DFT results

cubic TiMnIrRu [#215] | r2SCAN | heat of formation -0.64 eV per atom
Sc2Ni3 [Cmce] | r2SCAN+rVV10 | heat of formation -0.43 eV per atom
trigonal NbWSi2C4 [#156] | r2SCAN | heat of formation 0.04 eV per atom
orthorhombic Zr3GeP [#63] | PBEsol | heat of formation -1.04 eV per atom
orthorhombic Ba2LaAcO4Br2 [#38] | HSE06 | heat of formation -3.05 eV per atom
TaC [P63/mmc], started as wurtzite | PBEsol | heat of formation -0.45 eV per atom; vs experiment: TaC (face-centred cubic, Fm-3m): formation enthalpy = -144.8 kJ/mol
rhombohedral PbSn4S5 [#166] | PBEsol | heat of formation -0.48 eV per atom
LaAlSi2 [P-3m1] | WC (remark: doubtful: it includes the strain energy of another functional's geometry) | heat of formation -0.54 eV per atom
tetragonal IrNi2Cu2Al5 [#99] | r2SCAN | heat of formation -0.57 eV per atom
rhombohedral Li2ReSe3 [#167] | N12 | heat of formation -0.44 eV per atom
tetragonal LuSnO [#129] | HSE06 (remark: doubtful: it includes the strain energy of another functional's geometry) | heat of formation -2.21 eV per atom
cubic Rb2SeCl6 [#225] | PBEsol | heat of formation -1.21 eV per atom
trigonal ZrV2Se4Te2 [#156], FM spin arrangement | rev-vdW-DF2 | heat of formation -0.73 eV per atom
KZrS2 [R-3m] | PBEsol+SOC (remark: doubtful: it includes the strain energy of another functional's geometry) | heat of formation -1.60 eV per atom
monoclinic ZnMg2S2Se [#5] | PET-OMAD-S (machine-learned potential) | heat of formation -1.11 eV per atom
TaW3SSe7 [P3m1] | HSE06+D3(BJ) (remark: doubtful: it includes the strain energy of another functional's geometry) | heat of formation -0.71 eV per atom
SiSbTe3 [Cm], Cm order with 63% unlike pairs | vdW-DF-cx (remark: doubtful: it includes the strain energy of another functional's geometry) | heat of formation -0.04 eV per atom
tetragonal Tl2VI5Br [#107] | PBEsol | heat of formation -0.70 eV per atom
Zr3Se5Te [R3] | rev-vdW-DF2 | heat of formation -1.28 eV per atom
CaAl2ZrO6 [R3] | MACE-MPA-0+D3(BJ) (machine-learned potential) | heat of formation -3.32 eV per atom
K2In [P6/mmm] | PET-OMAD-S (machine-learned potential) | heat of formation 0.07 eV per atom
rhombohedral Hf5Al2N3 [#166] | N12 | heat of formation -1.20 eV per atom
cubic IrRhZnGa [#216] | PBEsol | heat of formation -0.49 eV per atom
C14 TiCr2 | HSE06 | heat of formation 0.64 eV per atom
orthorhombic Zr2AgAuHg4 [#38] | HSE06 | heat of formation -0.18 eV per atom
monoclinic TiPtRu2Si4 [#6] | LDA (remark: doubtful: it includes the strain energy of another functional's geometry) | heat of formation -0.64 eV per atom
cubic RuPt3 [#221] | PET-OMat-S (machine-learned potential) | heat of formation 0.07 eV per atom
cubic Cs3VTe4 [#217] | PET-OMAD-S (machine-learned potential) | heat of formation -0.71 eV per atom
TiPdNi4 [F-43m] | r2SCAN | heat of formation -0.31 eV per atom
cubic NbMnNiAl [#216] | LDA | heat of formation -0.28 eV per atom
rhombohedral Sn2BiNbO6 [#146] | HSE06 (remark: doubtful: it includes the strain energy of another functional's geometry) | heat of formation -1.68 eV per atom
hexagonal Sc3Ga [#194] | SevenNet-0 (machine-learned potential) | heat of formation -0.36 eV per atom